Calculated properties

formula; space group; system; method; result
Mo3SeS5; No. 8; sheet, 1 ML; PBE+D3(BJ); "average nearest-neighbor distance 2.415 Å; thickness between the outermost atoms 3.298 Å; unit cell dimension a 5.493 Å"
(11-20)-oriented MgPb surface; No. 166; 7.1 Å thick; DFT-PBE; "average nearest-neighbor distance 3.018 Å; distance between the top and bottom atomic planes of the slab 5.019 Å; smallest interatomic separation 3.004 Å"
(10-10)-oriented ZrN surface; No. 194; 11.0 Å thick; DFT-PBEsol; "average nearest-neighbor distance 2.241 Å; distance between the top and bottom atomic planes of the slab 9.481 Å; smallest interatomic separation 2.170 Å"
(0001)-oriented Zr3N2 surface; No. 167; 5.2 Å thick; DFT-PBEsol; "average nearest-neighbor distance 2.092 Å; distance between the top and bottom atomic planes of the slab 4.274 Å; smallest interatomic separation 2.052 Å"
(10-10)-oriented MgS surface; No. 186; 3.5 Å thick; DFT-PBEsol; "average nearest-neighbor distance 2.350 Å; distance between the top and bottom atomic planes of the slab 3.081 Å; smallest interatomic separation 2.345 Å"
sellaite (MgF2); -; (101) facet, 7.7 Å thick; DFT-r2SCAN; "average nearest-neighbor distance 1.936 Å; distance between the top and bottom atomic planes of the slab 6.508 Å; smallest interatomic separation 1.892 Å"
Pb3Sn2Se2Te3; Imm2; (010) surface, 12.5 Å film; DFT-PBEsol; "average nearest-neighbor distance 2.941 Å; distance between the top and bottom atomic planes of the slab 9.855 Å; smallest interatomic separation 2.751 Å"
(100)-oriented Hf3Zr2TiN6 surface; No. 12; 9.5 Å thick; DFT-PBEsol; "average nearest-neighbor distance 2.141 Å; distance between the top and bottom atomic planes of the slab 7.776 Å; smallest interatomic separation 2.045 Å"